Computed values

According to GFN1-xTB (tight binding), S2 Se4 Zr3 (space group R3, rhombohedral) (+1% uniaxial strain parallel to [0001]) (remark: doubtful: it relaxed to a cell whose proportions differ from the given one's by over 8%; without LO-TO splitting) has a top optical phonon of 259 cm-1. According to HSE06, the cobalt nickel zinc germanide CoNiZnGe (space group I-4m2, tetragonal) (remark: without LO-TO splitting) has a top optical phonon of 247 cm-1. At the PET-OMat-S (machine-learned potential) level, ordered Cs1.5Rb0.5N3Cl (space group P4, tetragonal) (remark: without LO-TO splitting) shows a top optical phonon of 2134 cm-1. At the MACE-MPA-0 (machine-learned potential) level, the molybdenum iron silicide MoFe3Si2 (space group P4/mmm, tetragonal) (uniaxial strain ∥ [001]: +1.6%, transverse dimensions constant) (remark: without LO-TO splitting) shows a top optical phonon of 293 cm-1. According to HSE06+D3(BJ), In3GaSe3S (space group Cm) (+1.5% uniaxial strain along [001], other dimensions held) (remark: without LO-TO splitting) has a top optical phonon of 295 cm-1. According to PBEsol, Al3 In1 N3 P1 (space group P3m1, trigonal) (remark: without LO-TO splitting) has a top optical phonon of 703 cm-1. At the PBEsol level, TaMn4Ru intermetallic (space group F-43m, cubic) (under biaxial strain of -1% in the (111) plane) (remark: without LO-TO splitting) shows a top optical phonon of 325 cm-1. According to SevenNet-l3i5 (machine-learned potential), Ta2CoAl3 (space group R-3m) (remark: without LO-TO splitting) has a top optical phonon of 592 cm-1. At the HSE06 level, Ca1 Co1 O8 S2 (space group C2/m, monoclinic) (remark: without LO-TO splitting) shows a top optical phonon of 1265 cm-1. According to PBEsol, Al5 As2 Ga2 Sb5 (space group R3m, rhombohedral) (+1.2% uniaxial strain parallel to [0001]) (remark: without LO-TO splitting) has a top optical phonon of 350 cm-1. At the r2SCAN level, ordered Ba0.5Ca0.5O (space group P6_3/mmc, hexagonal) (remark: without LO-TO splitting) shows a top optical phonon of 498 cm-1. According to PET-OMat-S (machine-learned potential), Al1 As2 Ga5 P4 (space group P3m1, trigonal) (remark: without LO-TO splitting) has a top optical phonon of 430 cm-1. At the r2SCAN level, Hf2CuSn intermetallic (space group P4/mmm, tetragonal) (remark: without LO-TO splitting) shows a top optical phonon of 196 cm-1. At the HSE06 level, Au2AgIn2Sn intermetallic (space group P-4m2, tetragonal) (remark: without LO-TO splitting) shows a top optical phonon of 146 cm-1. At the SevenNet-l3i5 (machine-learned potential) level, MnFe2Ga intermetallic (space group Fm-3m, cubic) (lattice fixed to that of MnFe2Si) (remark: without LO-TO splitting) shows a top optical phonon of 284 cm-1. According to PET-OMAD-S (machine-learned potential), PdSn2 (space group Fm-3m) (remark: without LO-TO splitting) has a top optical phonon of 137 cm-1.